Computed values

Formula	Symmetry	Case	Method	Remark	Result
4H-silicon carbide	P6$_3$mc, no. 186	Ti$_{\mathrm{Si}}$, in its lowest form at each charge	HSE06	not checked against measurements	ΔE$_f$ (q = 0) at a hydrostatic volume change ΔV/V$_0$ = -1.5% 113 meV; ΔE$_f$ (q = 0) at a hydrostatic volume change ΔV/V$_0$ = +1.5% -110 meV; formation enthalpy change of the defect in charge state 0 with -2% equibiaxial strain in the (001) plane 316 meV; formation enthalpy change of the defect in charge state 0 with +2% equibiaxial strain in the (001) plane -340 meV; formation energy at -1% strain under [100] uniaxial stress relative to the unstrained crystal, charge state 0, energetically most favourable orientation 62 meV; formation energy at +1% strain under [100] uniaxial stress relative to the unstrained crystal, charge state 0, energetically most favourable orientation -69 meV
wurtzite GaN	P63mc	Ge on Ga's site next to interstitial H, in its lowest form at each charge	HSE06	not checked against measurements	ΔE$_f$ (q = 0) at a hydrostatic volume change ΔV/V$_0$ = -1.5% 34 meV; ΔE$_f$ (q = 0) at a hydrostatic volume change ΔV/V$_0$ = +1.5% -33 meV; formation enthalpy change of the defect in charge state 0 with -2% equibiaxial strain in the (001) plane 0 meV; formation enthalpy change of the defect in charge state 0 with +2% equibiaxial strain in the (001) plane -8 meV; formation energy at -1% strain under [100] uniaxial stress relative to the unstrained crystal, charge state 0, energetically most favourable orientation -7 meV; formation energy at +1% strain under [100] uniaxial stress relative to the unstrained crystal, charge state 0, energetically most favourable orientation -16 meV
monoclinic zirconia	P2$_1$/c, no. 14	Sr$_{\mathrm{Zr}}$, in its lowest form at each charge	HSE06	not checked against measurements	change in charged-state formation energy at E$_F$ = VBM, q = -2, hydrostatic ΔV/V = -1.5% 260 meV; change in charged-state formation energy at E$_F$ = VBM, q = -2, hydrostatic ΔV/V = +1.5% -253 meV; strain-induced shift in formation energy under -2% in-plane biaxial strain on (001), q = -2, E$_F$ = E$_{VBM}$ 648 meV; strain-induced shift in formation energy under +2% in-plane biaxial strain on (001), q = -2, E$_F$ = E$_{VBM}$ -586 meV; strain-induced shift in formation energy for charge state q = -2 with E$_F$ at the valence band maximum, uniaxial stress along [100], ε = -1% 142 meV; strain-induced shift in formation energy for charge state q = -2 with E$_F$ at the valence band maximum, uniaxial stress along [100], ε = +1% -149 meV
wurtzite zinc oxide	-	nearest-neighbor V$_{\mathrm{Zn}}$–F$_{\mathrm{O}}$ pair, in its lowest form at each charge	HSE06	not checked against measurements	ΔE$_f$ (q = 0) at a hydrostatic volume change ΔV/V$_0$ = -1.5% 64 meV; ΔE$_f$ (q = 0) at a hydrostatic volume change ΔV/V$_0$ = +1.5% -82 meV; formation enthalpy change of the defect in charge state 0 with -2% equibiaxial strain in the (001) plane 68 meV; formation enthalpy change of the defect in charge state 0 with +2% equibiaxial strain in the (001) plane -167 meV; formation energy at -1% strain under [100] uniaxial stress relative to the unstrained crystal, charge state 0, energetically most favourable orientation 2 meV; formation energy at +1% strain under [100] uniaxial stress relative to the unstrained crystal, charge state 0, energetically most favourable orientation -26 meV
silicon-I	-	nearest-neighbor V$_{\mathrm{Si}}$–Sn$_{\mathrm{Si}}$ pair, in its lowest form at each charge	HSE06	the spin is unsure	ΔE$_f$ (q = 0) at a hydrostatic volume change ΔV/V$_0$ = -1.5% -107 meV; ΔE$_f$ (q = 0) at a hydrostatic volume change ΔV/V$_0$ = +1.5% 93 meV; strain-induced change in formation energy of the defect in charge state 0, most favourable orientation, (001) biaxial strain of -2% -232 meV; strain-induced change in formation energy of the defect in charge state 0, most favourable orientation, (001) biaxial strain of +2% 111 meV; formation energy at -1% strain under [110] uniaxial stress relative to the unstrained crystal, charge state 0, energetically most favourable orientation -111 meV; formation energy at +1% strain under [110] uniaxial stress relative to the unstrained crystal, charge state 0, energetically most favourable orientation -30 meV
monoclinic hafnium oxide	-	B$_{\mathrm{i}}$, in its lowest form at each charge	HSE06	not checked against measurements	change in charged-state formation energy at E$_F$ = VBM, q = +1, hydrostatic ΔV/V = -1.5% 87 meV; change in charged-state formation energy at E$_F$ = VBM, q = +1, hydrostatic ΔV/V = +1.5% -98 meV; strain-induced shift in formation energy under -2% in-plane biaxial strain on (001), q = +1, E$_F$ = E$_{VBM}$ 219 meV; strain-induced shift in formation energy under +2% in-plane biaxial strain on (001), q = +1, E$_F$ = E$_{VBM}$ -284 meV; strain-induced shift in formation energy for charge state q = +1 with E$_F$ at the valence band maximum, uniaxial stress along [100], ε = -1% 51 meV; strain-induced shift in formation energy for charge state q = +1 with E$_F$ at the valence band maximum, uniaxial stress along [100], ε = +1% -54 meV
c-boron nitride	-	nearest-neighbor V$_{\mathrm{N}}$–C$_{\mathrm{N}}$ pair, in its lowest form at each charge	HSE06	not checked against measurements	change in charged-state formation energy at E$_F$ = VBM, q = +2, hydrostatic ΔV/V = -1.5% 231 meV; change in charged-state formation energy at E$_F$ = VBM, q = +2, hydrostatic ΔV/V = +1.5% -234 meV; formation energy shift for q = +2 at E$_F$ = E$_V$ under -2% in-plane biaxial strain on (001), energetically preferred orientation 499 meV; formation energy shift for q = +2 at E$_F$ = E$_V$ under +2% in-plane biaxial strain on (001), energetically preferred orientation -232 meV; formation enthalpy change of the defect in charge state +2 with uniaxial loading along [110] to -1% strain, preferred orientation, Fermi energy at the valence-band edge 161 meV; formation enthalpy change of the defect in charge state +2 with uniaxial loading along [110] to +1% strain, preferred orientation, Fermi energy at the valence-band edge -58 meV
beta-silicon nitride	-	P$_{\mathrm{N}}$, in its lowest form at each charge	HSE06	not checked against measurements	ΔE$_f$ (q = 0) at a hydrostatic volume change ΔV/V$_0$ = -1.5% 264 meV; ΔE$_f$ (q = 0) at a hydrostatic volume change ΔV/V$_0$ = +1.5% -266 meV; formation enthalpy change of the defect in charge state 0 with -2% equibiaxial strain in the (001) plane 480 meV; formation enthalpy change of the defect in charge state 0 with +2% equibiaxial strain in the (001) plane -500 meV; formation energy at -1% strain under [100] uniaxial stress relative to the unstrained crystal, charge state 0, energetically most favourable orientation -71 meV; formation energy at +1% strain under [100] uniaxial stress relative to the unstrained crystal, charge state 0, energetically most favourable orientation -189 meV